DFT results

r²SCAN+U+rVV10 predicts that NaPbMnBr5 in C2/c has a formation energy of -1.23 eV per atom.

DFT-r2SCAN predicts that rhombohedral Zr3TaV8 in R3m has a formation energy of 0.04 eV per atom.

r²SCAN+U+rVV10 gives monoclinic Rb3LiV2Cl9 in C2/m a formation energy of -1.93 eV per atom.

DFT-r2SCAN gives Ca3Mg7Ag2 in R-3m a formation energy of -0.14 eV per atom.